Simulation summary

[r²SCAN] Sc7Zr11HgB34Bi (#156): atomic volume = 11.0 Å³/atom
[HSE06] Tl10Sr12O17 (#12): atomic volume = 20.4 Å³/atom
[r²SCAN] Mn3Nb8O16 (#53): atomic volume = 12.1 Å³/atom
[r²SCAN] Ba2Sr2Ti2Nb4O13 (#42): atomic volume = 13.6 Å³/atom
[r²SCAN] Lu4Al2C5 (#2): atomic volume = 14.3 Å³/atom
[r²SCAN] Ag3ReO4Se (#198): atomic volume = 19.4 Å³/atom
[r²SCAN+rVV10] GdSc23Te12S24 (Pmm2): atomic volume = 25.1 Å³/atom
[PBEsol] YFe24Ni23 (#69): atomic volume = 11.1 Å³/atom
[r²SCAN] Li2SbF5 (Cm): atomic volume = 13.8 Å³/atom
[r²SCAN] Ti6IrPt6Ge2As5 (P1): atomic volume = 18.2 Å³/atom
[r²SCAN] Ba6Mo5O20(AsO4) (#2): atomic volume = 16.7 Å³/atom
[r²SCAN] BaSc35As25S10 (#25): atomic volume = 20.2 Å³/atom
[HSEsol] Cs20RhAs3S16F8 (#38): atomic volume = 35.1 Å³/atom
[r²SCAN] CaMgS2 (#166): atomic volume = 20.2 Å³/atom
[r²SCAN] ScCo8Ru8InAl14 (#115): atomic volume = 12.8 Å³/atom
[r²SCAN+rVV10] Y10O9(O2)6 (P1): atomic volume = 12.6 Å³/atom